First-principles data

An In atom (bonded to 5 O; 3.90 Å from the defect) at an O vacancy holding one H (charge -1; as H on metal; the missing O was bonded to 2 In and 1 Ga; nearest metals Ga at 1.9 Å, In at 2.0 Å, In at 2.2 Å, Zn at 3.3 Å and Zn at 3.4 Å) in underdense amorphous InGaZnO4 of density 4.75 g/cm³ was studied in LAK on r2SCAN geometries (remark: such values missed their lab check, which had only other elements; a learned potential made the glass; the structure isn't a minimum in HSE06; metals trap two of the electrons, and in HSE06 such forms are almost never as stable as charge +1), where its ¹¹⁵In quadrupolar coupling constant C_Q equals -245 MHz.